First-principles data

compound  symmetry  method  length of lattice vector a [Å]  lattice parameter c [Å]
Ta2ZrC3  P-3m1  DFT-r2SCAN  3.207  7.869